{"compound": "(O2)BiF6", "space_group": "P-1", "method": "r²SCAN+rVV10", "density-of-states mass of conduction electrons [m_e]": 21, "300 K effective density of conduction-band states N_C [per cm³]": 2.4e+21, "energy of the next same-spin conduction band above the lowest conduction band [eV]": 0.62, "density of states effective mass of holes [m_e]": 23, "300 K effective density of valence-band states N_V [per cm³]": 2.7e+21, "valence-band separation E_v1 − E_v2 within the VBM spin channel [eV]": 0.38}
{"compound": "C7H4Ag2O6S", "space_group": "C2/c", "method": "r²SCAN+rVV10", "density-of-states mass of conduction electrons [m_e]": 5.5, "300 K effective density of conduction-band states N_C [per cm³]": 3.3e+20, "energy difference between the first and second conduction bands [eV]": 0.00, "hole mass [m_e]": 5.4, "density of states effective mass of holes [m_e]": 8.6, "300 K effective density of valence-band states N_V [per cm³]": 6.4e+20}
{"compound": "CuN2F2", "space_group": "C2/m", "method": "r²SCAN+rVV10", "density-of-states mass of conduction electrons [m_e]": 31, "300 K effective density of conduction-band states N_C [per cm³]": 4.3e+21, "energy of the next same-spin conduction band above the lowest conduction band [eV]": 0.21, "hole mass [m_e]": 10, "hole effective mass parallel to the layers [m_e]": 6.7, "density of states effective mass of holes [m_e]": 10}
{"compound": "pyrochlore Sn2Ta2O7", "method": "r2SCAN", "density-of-states mass of conduction electrons [m_e]": 1.9, "300 K effective density of conduction-band states N_C [per cm³]": 6.8e+19, "energy difference between the first and second conduction bands [eV]": 0.00, "hole mass [m_e]": 6.7, "density of states effective mass of holes [m_e]": 14, "300 K effective density of valence-band states N_V [per cm³]": 1.3e+21}
{"compound": "SrThF6", "space_group": "Fm-3m", "method": "r2SCAN", "density-of-states mass of conduction electrons [m_e]": 0.68, "300 K effective density of conduction-band states N_C [per cm³]": 1.4e+19, "energy difference between the first and second conduction bands [eV]": 0.15, "hole mass [m_e]": 2.3, "density of states effective mass of holes [m_e]": 24, "300 K effective density of valence-band states N_V [per cm³]": 2.9e+21}
{"compound": "Li2CdI4", "space_group": "I-4", "method": "r²SCAN+rVV10", "density-of-states mass of conduction electrons [m_e]": 0.43, "300 K effective density of conduction-band states N_C [per cm³]": 7e+18, "energy difference between the first and second conduction bands [eV]": 1.26, "hole mass [m_e]": 1.3, "density of states effective mass of holes [m_e]": 3.3, "300 K effective density of valence-band states N_V [per cm³]": 1.5e+20}
{"compound": "ReH2Br6", "space_group": "P21/c", "method": "r²SCAN+rVV10", "density-of-states mass of conduction electrons [m_e]": 7.9, "300 K effective density of conduction-band states N_C [per cm³]": 5.6e+20, "energy of the next same-spin conduction band above the lowest conduction band [eV]": 0.00, "hole mass [m_e]": 7.7, "density of states effective mass of holes [m_e]": 7.2, "300 K effective density of valence-band states N_V [per cm³]": 4.8e+20}
{"compound": "PbTmInBr6", "space_group": "P-31c", "method": "r²SCAN+rVV10", "density-of-states mass of conduction electrons [m_e]": 1.1, "300 K effective density of conduction-band states N_C [per cm³]": 3e+19, "energy difference between the first and second conduction bands [eV]": 0.00, "hole mass [m_e]": 1.8, "density of states effective mass of holes [m_e]": 2.3, "300 K effective density of valence-band states N_V [per cm³]": 8.7e+19}
{"compound": "CsPa2Cl8", "space_group": "P-1", "method": "r²SCAN+rVV10", "density-of-states mass of conduction electrons [m_e]": 6.7, "300 K effective density of conduction-band states N_C [per cm³]": 4.4e+20, "energy of the next same-spin conduction band above the lowest conduction band [eV]": 0.13, "energy distance to the bottom of the conduction band of opposite spin [eV]": 0.85, "density of states effective mass of holes [m_e]": 11, "300 K effective density of valence-band states N_V [per cm³]": 9.1e+20}
{"compound": "LiPO3", "space_group": "P21/c", "method": "r2SCAN", "density-of-states mass of conduction electrons [m_e]": 0.60, "300 K effective density of conduction-band states N_C [per cm³]": 1.2e+19, "energy difference between the first and second conduction bands [eV]": 0.32, "hole mass [m_e]": 6.9, "density of states effective mass of holes [m_e]": 8.2, "300 K effective density of valence-band states N_V [per cm³]": 5.9e+20}
{"compound": "MgSb2H2F14", "space_group": "Pnma", "method": "r2SCAN", "density-of-states mass of conduction electrons [m_e]": 1.0, "300 K effective density of conduction-band states N_C [per cm³]": 2.5e+19, "energy difference between the first and second conduction bands [eV]": 0.18, "density of states effective mass of holes [m_e]": 38, "300 K effective density of valence-band states N_V [per cm³]": 5.9e+21, "energy separation between the two highest valence bands [eV]": 0.00}
{"compound": "YAgHfS4", "space_group": "Imma", "method": "r2SCAN", "density-of-states mass of conduction electrons [m_e]": 0.43, "300 K effective density of conduction-band states N_C [per cm³]": 7e+18, "energy difference between the first and second conduction bands [eV]": 0.24, "hole mass [m_e]": 0.56, "density of states effective mass of holes [m_e]": 0.75, "300 K effective density of valence-band states N_V [per cm³]": 1.6e+19}